Simulation summary

crystal; space group; case; theory; remark; result
reaction SiH3Cl* → SiH3* + Cl* on Ni-terminated δ-Ni2Si(100) (axes b < a < c) precovered with 5.7 Cl per nm²; -; 1.05 nm² cell; harmonic transition-state theory on RPBE//rev-vdW-DF2; the barrier may be too high, as the path starts above the reactants' lowest state; "log10 of the backward rate constant in s⁻¹ (300 °C, per site at unit coverages) 9.0; log10 of the reaction probability per collision from the gas (300 °C, if the layer doesn't block it) -5.4"
rhombohedral LAO; R-3c; Al vacancy complexed with a N-for-O substitution, in its lowest form at each charge; DD-r²SCAN; "the pair may not be bound; not checked against measurements"; transition level above valence band (+1/-3) 2.98 eV
a-Si3N4 (NH2 areal density = 4.3 nm⁻², NH areal density = 4.3 nm⁻²); -; "etch step (*N)2SiF2 + HF(g) → (*N)SiF3 + *NH (HF breaking the Si-N back bond, with a neighbouring group of the surface as the proton's relay; once the site has reacted with 1 HF), at the Si that starts bonded to F at 1.59, F at 1.61, N at 1.73 and N at 1.75 Å, whose 1.73 Å bond breaks, 1.16 nm² cell"; r²SCAN+rVV10; "this method missed its lab check on barriers; its edge-sharing tetrahedra may be unusually reactive; one patch of a glass that a learned potential made; one site of one small amorphous model; the surface is metastable, as it has a lower form"; "transition-state energy (relative to the separated reactants) 1.17 eV; reverse barrier 1.43 eV"
In-Ga-Zn oxide (amorphous, 1:2:1 metal atomic ratio); -; Zn atom (bonded to 5 O at 1.94 to 2.23 Å), defect-free, quenched sample 5; r2SCAN; "such values missed their lab check; a learned potential made the glass"; "quadrupole coupling C_Q of ⁶⁷Zn -13.6 MHz; field-gradient asymmetry η 0.68"
HfZrO4; P-1; Fe on Zr's site, an ordered alloy, with the pure elements as reservoirs; r²SCAN with HSE06 band edges; not checked against measurements; "formation energy with Fermi level in mid gap 7.12 eV; most stable charge with Fermi level in mid gap -1 e"
the reaction MoO2Cl2* + Si* → MoO2Cl* + SiCl* on Mo(321) precovered with 5.4 Si per nm²; -; 1.11 nm² cell; harmonic transition-state theory on rev-vdW-DF2; "this method missed its lab check on clean surfaces' barriers; it may split as it lands; the barrier may be too low, as DFT didn't follow the whole path; may be too fast, as any rise to the separated fragments isn't counted"; "log10 of the forward rate constant in s⁻¹ (200 °C, per site at unit coverages) 2.5; log10 of the forward rate constant in s⁻¹ (300 °C, per site at unit coverages) 4.3; log10 of the forward rate constant in s⁻¹ (400 °C, per site at unit coverages) 5.5"
gallium zinc oxide (amorphous, 1 Ga per 5 Zn); -; "O atom (bonded to 1 Ga and 3 Zn; 3.49 Å from the defect) at an O vacancy holding one H (charge -1; as H on metal; the missing O was bonded to 1 Ga and 3 Zn; nearest metals Zn at 1.6 Å, Zn at 2.2 Å, Zn at 2.2 Å, Ga at 2.3 Å and Zn at 3.3 Å)"; r2SCAN; "such values missed their lab check; a learned potential made the glass; it may ionize in a larger cell; metals trap two of the electrons, and in HSE06 such forms are almost never as stable as charge +1; the sign means little, as η is near 1"; "quadrupole coupling C_Q of ¹⁷O 2.12 MHz; field-gradient asymmetry η 0.99"
ZrO2, tetragonal, S.G. P42/nmc, 12.5% of cation sites occupied by Ti; -; clamped to the polar phase's (111) plane at +2% biaxial strain, in its own lowest orientation, one quasi-random Zr28Ti4O64 cell; r²SCAN+rVV10; "this method missed its lab check; the polar phase is strongly distorted; the tetragonal cell is distorted, and is tetragonal only on average"; energy relative to the polar Pca21 film 0.1 meV per formula unit
adsorbed layer of N atoms on Ir(100); -; 1.19 nm² cell; harmonic free energies on RPBE//rev-vdW-DF2; rough, and ignores reactions; "equilibrium coverage (200 °C, under 10 Pa of N2) 0.0 per nm²; equilibrium coverage (300 °C, under 10 Pa of N2) 0.0 per nm²; equilibrium coverage (400 °C, under 10 Pa of N2) 0.0 per nm²"
gas-phase dissociation Fe(CO)4(PMe3) → Fe(CO)3(PMe3) + CO; -; -; r²SCAN-D4//ωB97X-D3(BJ); "not checked against measurements; the double hybrid and the other functionals disagree; a ground state's spin is unsure"; bond dissociation energy at 0 K 2.15 eV
bare (111)B face of InAs reconstructed with 2×2 periodicity; -; reaction Ga(CH3)3(g) → Ga(CH3)2* + CH3* (dissociative adsorption) at two atoms of one trimer (bare As and bare As), 1.92 nm² cell; r²SCAN+rVV10; "this method missed its lab check on barriers; other bonds change too"; reverse barrier 0.65 eV
MgZn7Se8; F-43m; I on Se's site, an ordered alloy, on the 16e site with 4 Zn neighbours at a mean 2.47 Å; r²SCAN with HSE06 band edges + a hydrogenic model with r²SCAN's band mass; "the host's gap may be too narrow; this method missed its lab check"; "transition level above valence band (+1/0) 2.47 eV; transition level below conduction band (+1/0) 0.02 eV"
corundum (aluminum oxide); -; Zn-for-Al substitution complexed with a C-for-O substitution, charge +2, C1 symmetry, local vibrational mode: the highest of 2; HSE06 at r²SCAN's lattice; its lab check passed, but had no case like this; harmonic wavenumber 1086 cm-1
cubic nickel; Fm-3m; freestanding 0.52 nm thick membrane with (100) surface orientation, made, 3 atomic layers; RPBE on rescaled PBEsol geometries; -; density of states at the Fermi level 1.78 states/(eV atom)
the gas-phase dissociative ionization e⁻ + Fe(chd)(CO)3 → Fe(CO)3⁺ + chd + 2 e⁻; -; chd: 1,3-cyclohexadiene; PBE0-D3(BJ)//ωB97X-D3(BJ); not checked against measurements; thermochemical threshold energy at 0 K 9.38 eV
SiO2 layer on the (1-100) surface of GaN; -; "N atom (bonded to 3 Ga at 1.85 Å; 0.0 Å from the defect's centre; 0.8 Å into the GaN from the interface) at an N dangling bond (backed by three Ga) (charge -1; 0.8 Å into the GaN from the interface) in a stack"; HSE06 ΔSCF; "atoms' shifts narrowly missed their lab check; one small model of the interface"; core-level N 1s binding-energy shift (relative to the same atom without the defect) -2.90 eV
cubic AlIr; Pm-3m; Re-for-Ir substitution; optB86b-vdW on r²SCAN geometries; "not checked against measurements; may not be converged with the cell's size"; solution energy (against bulk Re and bulk Ir) 0.85 eV
4H-SiC; P63mc; W on Si's site, 4H polytype, quasi-cubic (k) Si site, charge +1, 1 unpaired electron, no free-carrier scattering, averaged over directions; r²SCAN + T-matrix and Boltzmann transport; "this method missed its lab check on dopants that give free carriers; the defect's scattering is probably a little low; leaves out scattering by the defect's spin or reorientation; rough, as it's largely extrapolated to long waves; rough, as its electronic state depends on the k-points"; lattice thermal conductivity at 300 K (1e21 defects/cm³) 35.0 W/(m K)
amorphous Ga-Zn oxide (Ga:Zn = 2:1); -; "O atom (bonded to 2 Ga and 2 Zn; 2.91 Å from the defect) (the higher in shift of 2 such) at an O vacancy holding one H (charge +1; as H on metal; the missing O was bonded to 3 Ga; nearest metals Ga at 1.6 Å, Ga at 2.7 Å, Ga at 3.2 Å, Ga at 3.4 Å and Zn at 3.4 Å)"; r2SCAN; "not checked against measurements; a learned potential made the glass; without the cell's charged background, about 0.2 eV higher per unit of positive charge; with the core hole its sign may differ"; "initial-state O 1s binding-energy shift (relative to its element's mean in the defect-free film) 0.30 eV; initial-state O 1s binding-energy shift (relative to the same atom without the defect) -0.03 eV"
α-cristobalite SiO2(101) with 4.9 Si-H per nm²; -; "O atom (in HO2; bonded to H and O; donating an H bond to O) of reacted O3 (split into OH (with H from the slab, on Si) and HO2 (with H from the slab, on Si)), coverage 0.61 per nm²"; r²SCAN ΔSCF on r²SCAN+rVV10 geometries; "its lab check passed, but had no case like this; other products may be lower; less sure, as electrons probably drifted into a level that the hole pulls down"; "core-level O 1s binding energy (from the vacuum level of the adsorbate-free surface, calibrated to one measured line) 539.35 eV; core-level O 1s binding-energy shift (relative to the substrate's own line) 1.62 eV; final-state (screening) part of the O 1s shift (relative to the substrate's own line) 0.25 eV"
the gas-phase dissociative electron attachment e⁻ + Mg(SiMe3)Cl → Mg(SiMe3)⁻ + Cl; -; -; ωB97M-V//ωB97X-D3(BJ); not checked against measurements; thermochemical threshold energy at 0 K 3.99 eV
the reaction RhH(CO)4* → Rh(CO)4* + H* on Rh(111) precovered with 7.9 CO per nm²; -; 1.01 nm² cell; harmonic transition-state theory on r²SCAN+rVV10//rev-vdW-DF2; "the same calculation in rev-vdW-DF2 missed its lab check on clean surfaces' barriers; only an estimate, as no saddle converged; the slab's lower magnetic state isn't used; may be too fast, as any rise to the separated fragments isn't counted"; log10 of the reaction probability per collision from the gas (300 °C, if the layer doesn't block it) 0.0
the reaction MoI* → Mo* + I* on Si-terminated Mo5Si3(110); -; -; harmonic transition-state theory on optB88-vdW//rev-vdW-DF2; the same calculation in rev-vdW-DF2 missed its lab check on barriers; "log10 of the forward rate constant in s⁻¹ (200 °C) 0.5; log10 of the forward rate constant in s⁻¹ (300 °C) 2.6; log10 of the forward rate constant in s⁻¹ (400 °C) 4.1; log10 of the backward rate constant in s⁻¹ (300 °C, per site at unit coverages) 7.5"
monoclinic ordered Ga0.125Al0.875N; Cm; K-for-Ga substitution, an ordered alloy; HSE06; -; emission width at 300 K (electron capture at charge -1) 0.64 eV
indium gallium oxide (amorphous, 2 In per 1 Ga); -; "In atom (bonded to 6 O; to 5 O without the defect; 2.76 Å from the defect) at interstitial H (charge -1; as a hydroxyl; nearest metals In at 2.6 Å, In at 2.8 Å, In at 2.8 Å, In at 2.8 Å and Ga at 2.8 Å)"; r2SCAN; "not checked against measurements; a learned potential made the glass; metals trap two of the electrons, and in HSE06 such forms are almost never as stable as charge +1; includes a lasting rearrangement of the glass; without the cell's charged background, about 0.2 eV higher per unit of positive charge; with the core hole its sign may differ"; "initial-state In 1s binding-energy shift (relative to its element's mean in the defect-free film) -0.24 eV; initial-state In 1s binding-energy shift (relative to the same atom without the defect) -0.37 eV"
HfO2(-111) (monoclinic, fluorinated, F coverage 18.3 nm⁻²); -; C atom (bonded to 2 O and C) of intact adsorbed CF3COOH, coverage 0.76 per nm²; r²SCAN ΔSCF on r²SCAN+rVV10 geometries; "its lab check passed, but had no case like this; the surface is metastable, as it has a lower form; a bond of the surface opens; less sure, as electrons probably drifted into a level that the hole pulls down"; core-level C 1s binding energy (from the vacuum level of the adsorbate-free surface, calibrated to one measured line) 296.72 eV
wurtzite CdSe (P63mc) with Al on 2.78% of the Cd sites (4.9×10²⁰ cm⁻³); -; periodic array of neutral dopants, at the undoped r2SCAN+rVV10 lattice, no spin-orbit coupling; TASK on r²SCAN geometries; the same calculation in HSE06 missed its lab check; calculated change in the band gap on doping (between the host-like band edges) -0.040 eV
PtCl2(CO)2 adsorbed on Si-terminated PtSi(011) (axes b < a < c) precovered with 3.8 N(CH3)2 per nm²; -; 1.58 nm² cell; rev-vdW-DF2; "this method missed its lab check on clean surfaces; an adsorbed state may be short-lived; it may split as it lands"; adsorption energy (negative if bound) -0.88 eV
amorphous In-Zn oxide (In:Zn = 1:2); -; "In atom (with a share of the trapped electrons; neighbours O at 2.09, 2.19, 2.23 and 2.26 Å; nearest metal Zn at 2.94 Å; 1.9 Å from the defect) at an O vacancy (charge 0; the missing O was bonded to 1 In and 2 Zn; nearest metals Zn at 1.6 Å, Zn at 1.6 Å, In at 1.9 Å, Zn at 3.3 Å and Zn at 3.4 Å)"; LAK ΔSCF on r²SCAN geometries; "not checked against measurements; a learned potential made the glass"; core-level In 3d binding-energy shift (relative to its element's mean in the defect-free film) 0.08 eV
bare Cu2O(111) surface; -; O atom (bonded to C, and to 2 Cu of the surface) of intact adsorbed Mo(CO)6, coverage 0.81 per nm²; PBEsol ΔSCF on r²SCAN+rVV10 geometries; "not checked against measurements; another termination may be more stable; the surface is metastable, as it has a lower form; partly dissociated, with a bond stretched by over 18%; includes a rearrangement of the slab; a bond of the surface opens; less sure, as electrons probably drifted into a level that the hole pulls down"; core-level O 1s binding-energy shift (relative to O bonded to C in gaseous hexacarbonylmolybdenum) -3.20 eV
cubic ruthenium monosilicide; Pm-3m; Cr diffusing by the vacancy mechanism, on Si's site, paired with a vacancy of Si; r2SCAN; "not checked against measurements; activation energies built on it missed their lab check"; "migration barrier (in all three dimensions) 3.97 eV; top of the highest hop in which the guest moves (above the lowest guest-vacancy pair) 3.97 eV"
adsorbate-free Ag(111); -; "Cl atom (in ClMoO2; bonded to Mo) of the adsorbed product of the step MoO2Cl2 → MoO2Cl* + Cl*, coverage 0.87 per nm²"; r²SCAN ΔSCF on r²SCAN+rVV10 geometries; "its lab check passed, but had no case like this; the product may have lower forms"; core-level Cl 2p3/2 binding energy (from the Fermi level, calibrated to one measured line) 198.54 eV